First-principles data

SevenNet-l3i5 (machine-learned potential) gives Ru₄NiPt₃Al₈ (space group I4/mmm, no. 139) a V/N of 14 Å³/atom.

MACE-MPA-0 (machine-learned potential) gives W₂Cu₅Pt₇Ni₂ (space group I-42m, no. 121) a V/N of 14 Å³/atom.

r²SCAN predicts that Nb₂WCN₂ (space group P-6m2, no. 187) has a V/N of 11 Å³/atom.

HSE predicts that Zr₄SiC₂ (space group Cmcm, no. 63) has a V/N of 16 Å³/atom.